Calculated properties

BuPO3H2 adsorbed on bare Cu(111), molecularly adsorbed at 0.67 per nm²
functional: r2SCAN+rVV10
shortest O_ads–Cu_surf bond distance: 2.02 angstrom
largest change in P–O bond distance upon adsorption: 0.027 angstrom
largest change in O–H bond distance upon adsorption: 0.019 angstrom